Calculated properties

When SnGeSeTe in P21/m, no. 11 (ε = +2% along [010], all other strain components zero) is calculated with r2SCAN+rVV10 (remark: without LO-TO splitting), the highest Γ-point phonon frequency is 203 cm⁻¹.